First-principles data

According to DFT-r2SCAN, Ba-doped tetragonal (P42/nmc) HfO₂ with Ba on 3.12% of cation sites and compensating vacancies on 1.56% of O sites (clamped to the polar phase's (111) plane at -3% biaxial strain, in its own lowest orientation, one quasi-random Hf31BaO63 cell) (remark: not checked against measurements; the tetragonal cell is distorted, and is tetragonal only on average) has a minimum pseudocubic lattice parameter of 5.072 Å, an intermediate edge length of the pseudocubic cell of 5.105 Å and a pseudocubic long-axis length of 5.154 Å.

According to DFT-PBEsol, aluminum and yttrium co-doped monoclinic ZrO₂ (P21/c) on 3.12% and 3.12% of cation sites respectively, with 1.56% of O sites vacant for charge compensation (stress-free, one quasi-random Zr30AlYO63 cell) (remark: not checked against measurements) has a minimum pseudocubic lattice parameter of 5.137 Å, an intermediate edge length of the pseudocubic cell of 5.203 Å and a pseudocubic long-axis length of 5.284 Å.

According to r2SCAN+rVV10, monoclinic (P21/c) HfO2 with Y on 6.25% of the cation sites and compensating vacancies on 1.56% of the O sites (clamped to the polar phase's (001) plane at 0% biaxial strain, in its own lowest orientation, one quasi-random Hf30Y2O63 cell) (remark: not checked against measurements) has a minimum pseudocubic lattice parameter of 5.034 Å, an intermediate edge length of the pseudocubic cell of 5.245 Å and a pseudocubic long-axis length of 5.264 Å.

At the DFT-HSE06 level, monoclinic (P21/c) ZrO2 with Y on 3.12% of the cation sites, Sc on 3.12% of the cation sites and compensating vacancies on 1.56% of the O sites (stress-free, one quasi-random Zr30YScO63 cell) (remark: not checked against measurements) shows a minimum pseudocubic lattice parameter of 5.164 Å, an intermediate edge length of the pseudocubic cell of 5.204 Å and a pseudocubic long-axis length of 5.323 Å.

At the DFT (LDA) level, polar orthorhombic (Pca21) ZrO2 with Ce on 6.25% of the cation sites (clamped to the polar phase's (001) plane at +1% biaxial strain, in its own lowest orientation, one quasi-random Zr30Ce2O64 cell) (remark: not checked against measurements) shows a minimum pseudocubic lattice parameter of 5.010 Å, an intermediate edge length of the pseudocubic cell of 5.094 Å and a pseudocubic long-axis length of 5.281 Å.

According to DFT (LDA), centrosymmetric orthorhombic (Pbcn) Hf₀.₅Zr₀.₅O₂ with Sn dopants on 18.8% of the metal sites (stress-free, one quasi-random Hf13Zr13Sn6O64 cell) (remark: not checked against measurements) has a minimum pseudocubic lattice parameter of 4.916 Å, an intermediate edge length of the pseudocubic cell of 5.139 Å and a pseudocubic long-axis length of 5.598 Å.

At the DFT-r2SCAN level, ZrO₂ with the monoclinic P21/c structure, Pb acceptors on 6.25% of the cation sublattice, O-site vacancies (3.12%) providing charge compensation (stress-free, one quasi-random Zr30Pb2O62 cell) (remark: not checked against measurements) shows a minimum pseudocubic lattice parameter of 5.158 Å, an intermediate edge length of the pseudocubic cell of 5.222 Å and a pseudocubic long-axis length of 5.363 Å.

At the r2SCAN+rVV10 level, tetragonal (P42/nmc) Hf0.5Zr0.5O2 with Sr on 9.38% of the cation sites and compensating vacancies on 4.69% of the O sites (stress-free, one quasi-random Zr15Hf14Sr3O61 cell) (remark: not checked against measurements; the tetragonal cell is distorted, and is tetragonal only on average; nearer to cubic than to tetragonal) shows a minimum pseudocubic lattice parameter of 5.123 Å, an intermediate edge length of the pseudocubic cell of 5.132 Å and a pseudocubic long-axis length of 5.142 Å.

According to r2SCAN+rVV10, (La,Ce):Hf₀.₅Zr₀.₅O₂, tetragonal P42/nmc, 12.5% La plus 6.25% Ce cation-site substitution with compensating vacancies on 3.12% of O sites (stress-free, one quasi-random Hf13Zr13La4Ce2O62 cell) (remark: not checked against measurements; the tetragonal cell is distorted, and is tetragonal only on average) has a minimum pseudocubic lattice parameter of 5.176 Å, an intermediate edge length of the pseudocubic cell of 5.181 Å and a pseudocubic long-axis length of 5.218 Å.

At the DFT-r2SCAN level, Gd:HfO₂ in the antipolar Pbca phase, 12.5 cation% Gd, with compensating V_O on 3.12% of O sites (stress-free, one quasi-random Hf28Gd4O62 cell) (remark: not checked against measurements) shows a minimum pseudocubic lattice parameter of 5.065 Å, an intermediate edge length of the pseudocubic cell of 5.133 Å and a pseudocubic long-axis length of 5.265 Å.

At the r2SCAN+rVV10 level, polar orthorhombic (Pca21) HfO2 with Ca on 3.12% of the cation sites and compensating vacancies on 1.56% of the O sites (clamped to the polar phase's (111) plane at -3% biaxial strain, in its own lowest orientation, one quasi-random Hf31CaO63 cell) (remark: not checked against measurements) shows a minimum pseudocubic lattice parameter of 4.984 Å, an intermediate edge length of the pseudocubic cell of 5.006 Å and a pseudocubic long-axis length of 5.169 Å.

At the r2SCAN+rVV10 level, the monoclinic P21/c phase of ZrO₂ with 6.25 cat.% Y, a compensating O-vacancy site fraction of 1.56% and an uncompensated one of 1.56% (stress-free, one quasi-random Zr30Y2O62 cell) (remark: not checked against measurements) shows a minimum pseudocubic lattice parameter of 5.165 Å, an intermediate edge length of the pseudocubic cell of 5.226 Å and a pseudocubic long-axis length of 5.320 Å.

According to DFT-PBEsol, monoclinic Hf₀.₅Zr₀.₅O₂, space group P21/c, with Ce substituted on 12.5% of the cation sublattice (clamped to the polar phase's (001) plane at +2% biaxial strain, in its own lowest orientation, one quasi-random Hf14Zr14Ce4O64 cell) (remark: not checked against measurements) has a minimum pseudocubic lattice parameter of 5.186 Å, an intermediate edge length of the pseudocubic cell of 5.189 Å and a pseudocubic long-axis length of 5.383 Å.

According to DFT-r2SCAN, HfO₂ with the monoclinic P21/c structure, Ca acceptors on 6.25% of the cation sublattice, O-site vacancies (3.12%) providing charge compensation (clamped to the polar phase's (001) plane at 0% biaxial strain, in its own lowest orientation, one quasi-random Hf30Ca2O62 cell) (remark: not checked against measurements) has a minimum pseudocubic lattice parameter of 5.034 Å, an intermediate edge length of the pseudocubic cell of 5.257 Å and a pseudocubic long-axis length of 5.306 Å.

According to DFT-r2SCAN, tetragonal (P42/nmc) ZrO2 with Ge on 6.25% of the cation sites (clamped to the polar phase's (001) plane at +1% biaxial strain, in its own lowest orientation, one quasi-random Zr30Ge2O64 cell) (remark: not checked against measurements; the tetragonal cell is distorted, and is tetragonal only on average) has a minimum pseudocubic lattice parameter of 5.067 Å, an intermediate edge length of the pseudocubic cell of 5.104 Å and a pseudocubic long-axis length of 5.372 Å.

According to r2SCAN+rVV10, HfO₂ (Pbcn, SG 60) with barium at 6.25% of cation sites, charge neutrality being kept by oxygen vacancies at 3.12% of oxygen sites (stress-free, one quasi-random Hf30Ba2O62 cell) (remark: not checked against measurements) has a minimum pseudocubic lattice parameter of 5.043 Å, an intermediate edge length of the pseudocubic cell of 5.150 Å and a pseudocubic long-axis length of 5.505 Å.

At the DFT-PBEsol level, tetragonal (P42/nmc) HfO2 with Sn on 6.25% of the cation sites (clamped to the polar phase's (001) plane at -2% biaxial strain, in its own lowest orientation, one quasi-random Hf30Sn2O64 cell) (remark: not checked against measurements; the tetragonal cell is distorted, and is tetragonal only on average) shows a minimum pseudocubic lattice parameter of 4.917 Å, an intermediate edge length of the pseudocubic cell of 5.129 Å and a pseudocubic long-axis length of 5.249 Å.

At the r2SCAN+rVV10 level, orthorhombic antipolar HfO₂ (space group No. 61, Pbca) containing titanium on 12.5% of its cation sites (stress-free, one quasi-random Hf28Ti4O64 cell) (remark: not checked against measurements) shows a minimum pseudocubic lattice parameter of 4.953 Å, an intermediate edge length of the pseudocubic cell of 5.019 Å and a pseudocubic long-axis length of 5.187 Å.

According to r2SCAN+rVV10, antipolar Pbca-ZrO₂ with 6.25% of the host cations replaced by yttrium and 6.25% by tantalum (clamped to the polar phase's (001) plane at -2% biaxial strain, in its own lowest orientation, one quasi-random Zr28Y2Ta2O64 cell) (remark: not checked against measurements) has a minimum pseudocubic lattice parameter of 4.967 Å, an intermediate edge length of the pseudocubic cell of 5.168 Å and a pseudocubic long-axis length of 5.267 Å.

According to DFT (LDA), Be-doped tetragonal (P42/nmc) HfO₂ with Be on 9.38% of cation sites and compensating vacancies on 4.69% of O sites (stress-free, one quasi-random Hf29Be3O61 cell) (remark: not checked against measurements; the tetragonal cell is distorted, and is tetragonal only on average) has a minimum pseudocubic lattice parameter of 5.000 Å, an intermediate edge length of the pseudocubic cell of 5.012 Å and a pseudocubic long-axis length of 5.110 Å.

According to DFT (LDA), (Y,Ge):HfO₂, tetragonal P42/nmc, 12.5% Y plus 6.25% Ge cation-site substitution with compensating vacancies on 3.12% of O sites (stress-free, one quasi-random Hf26Y4Ge2O62 cell) (remark: not checked against measurements; the tetragonal cell is distorted, and is tetragonal only on average) has a minimum pseudocubic lattice parameter of 5.031 Å, an intermediate edge length of the pseudocubic cell of 5.058 Å and a pseudocubic long-axis length of 5.073 Å.

At the DFT (LDA) level, Ga-doped tetragonal (P42/nmc) Hf₀.₅Zr₀.₅O₂ with Ga on 6.25% of cation sites and compensating vacancies on 1.56% of O sites (stress-free, one quasi-random Hf15Zr15Ga2O63 cell) (remark: not checked against measurements) shows a minimum pseudocubic lattice parameter of 5.008 Å, an intermediate edge length of the pseudocubic cell of 5.011 Å and a pseudocubic long-axis length of 5.095 Å.

At the DFT-PBEsol level, tetragonal (P42/nmc) HfO2 with Pr on 12.5% of the cation sites and compensating vacancies on 3.12% of the O sites (stress-free, one quasi-random Hf28Pr4O62 cell) (remark: not checked against measurements; the tetragonal cell is distorted, and is tetragonal only on average) shows a minimum pseudocubic lattice parameter of 5.112 Å, an intermediate edge length of the pseudocubic cell of 5.121 Å and a pseudocubic long-axis length of 5.167 Å.

At the DFT (LDA) level, oxygen-deficient tetragonal Hf₀.₅Zr₀.₅O₂ (P42/nmc), 6.25% of O sites vacant with no charge compensation (stress-free, one quasi-random Hf16Zr16O60 cell) (remark: not checked against measurements) shows a minimum pseudocubic lattice parameter of 5.004 Å, an intermediate edge length of the pseudocubic cell of 5.013 Å and a pseudocubic long-axis length of 5.087 Å.